Computed values

r2SCAN+rVV10 run on orthorhombic LaRh(010) on top of tetragonal ZrAl₃(001), lattice match 2 finished: work of separation = 2.09 J/m², shortest distance across the interface = 2.48 Å, CPD = -1.44 eV
r2SCAN+rVV10 with HSE06 band edges run on Pm-3n Nb3Sn(111) on P-3m1 MgBe2N2(0001) (remark: this method failed a lab check: a barrier's change between two metals on one substrate) finished: Schottky barrier to the conduction band = 2.86 eV, Schottky barrier to the valence band = 2.56 eV
r2SCAN+rVV10 run on orthorhombic IrSi(011) on top of tetragonal BaMoO₄(101) finished: shortest distance across the interface = 1.76 Å, interfacial dipole shift = 2.98 eV
r2SCAN+rVV10 run on P-4m2 CdZnTe2(001) [zincblende (100)] on Fd-3m Ge(100) finished: work of separation = 0.898 J/m², shortest distance across the interface = 2.38 Å, interfacial dipole shift = -0.226 eV
r2SCAN+rVV10 run on hexagonal Hf₂S(101̄0) on top of monoclinic B₄C(010) (remark: this method failed a lab check: work of separation) finished: work of separation = 3.16 J/m²
r2SCAN+rVV10 run on trigonal Ge₂Te₃ in P3̄1m finished: W_adh with MgO(001) (DFT, r²SCAN+rVV10) = 0.33 J/m²
DFT (r2SCAN) run on orthorhombic Pd₁₃Au₃ in Amm2 finished: E_form = -0.03 eV per atom
HSE06 with spin–orbit coupling run on AlₓGa₁₋ₓN (x = 0.4375)/In₀.₁₈₇₅Al₀.₃₁₂₅Ga₀.₅N heterojunction (substrate: GaN(0001)) finished: electron barrier from Al₀.₄₃₇₅Ga₀.₅₆₂₅N into In₀.₁₈₇₅Al₀.₃₁₂₅Ga₀.₅N = -0.643 eV, calculated band gap E_g of Al₀.₄₃₇₅Ga₀.₅₆₂₅N = 4.00 eV, calculated band gap E_g of In₀.₁₈₇₅Al₀.₃₁₂₅Ga₀.₅N = 3.08 eV
r2SCAN+rVV10 run on C2/c Y2SiO5(10-1) on P63mc CdS(10-10) finished: work of separation = 0.720 J/m², shortest distance across the interface = 2.20 Å, interfacial dipole shift = -0.363 eV
r2SCAN+rVV10 with HSE06 band edges run on cubic Cu₃NbS₄(110) deposited on β-TeO₃(011̄2) finished: hole barrier from Cu₃NbS₄ into TeO₃ = 1.56 eV, electron barrier from TeO₃ into Cu₃NbS₄ = 0.988 eV
DFT (r2SCAN) run on spinel ZnGa₂O₄ (100) surface in Fd3̄m finished: surface formation energy = 1.38 J/m²
r2SCAN+rVV10 with HSE06 band edges run on rhombohedral InSe(0001) deposited on cubic GeTe(111) finished: hole barrier from InSe into GeTe = -1.18 eV, electron barrier from GeTe into InSe = -0.334 eV
r2SCAN+rVV10 run on orthorhombic CaBi₂ (130) surface in Cmcm finished: electron work function = 3.70 eV
r2SCAN+rVV10 run on cubic ScAl₃(110) on top of hexagonal In₂Se₃(101̄0) finished: shortest distance across the interface = 2.48 Å, interfacial dipole shift = -1.10 eV
r2SCAN+rVV10 run on xenotime TbPO₄(100) on top of cubic Si(111) finished: shortest distance across the interface = 1.82 Å
r2SCAN+rVV10 with HSE06 band edges run on Ru(0001) on CaO(001) (rock salt structure) finished: Schottky barrier to the conduction band = 2.60 eV
r2SCAN+rVV10 run on trigonal Ni₂In₃(101̄0) on top of trigonal Ta₂C(101̄0) finished: work of separation = 3.97 J/m², shortest distance across the interface = 1.98 Å, CPD = 0.479 eV
r2SCAN+rVV10 run on rock-salt ErAs(100) on top of cubic ZrOS(100) (remark: this method failed a lab check: work of separation) finished: work of separation = 1.57 J/m²
r2SCAN+rVV10 run on Ru(0001) on YVO4(110) (zircon structure) finished: interfacial distance = 1.83 Å
r2SCAN+rVV10 with HSE06 band edges run on Pnma IrGe(011) on P212121 BaSiO3(001) (remark: this method failed a lab check: a barrier's change between two metals on one substrate) finished: Schottky barrier to the conduction band = 2.45 eV, Schottky barrier to the valence band = 4.01 eV
r2SCAN+rVV10 with HSE06 band edges run on orthorhombic CuTe(001)/orthorhombic Rb₂S₅(001) interface (remark: this method failed a lab check: a barrier's change between two metals on one substrate) finished: Schottky barrier to the conduction band = 2.16 eV, Schottky barrier to the valence band = 0.598 eV
r2SCAN+rVV10 run on RuAl(110)/orthorhombic perovskite-structured LaScO₃(100) interface finished: interfacial distance = 1.44 Å
r2SCAN+rVV10 run on P63/mmc Sc2O2S(0001) on R-3m RbNdSe2(10-14) finished: work of separation = 0.560 J/m², shortest distance across the interface = 2.34 Å, interfacial dipole shift = 0.329 eV
r2SCAN+rVV10 run on Fm-3m Au(110) on Pn-3m Ag2O(110), fit 2 (remark: this method failed a lab check: work of separation) finished: work of separation = 1.69 J/m²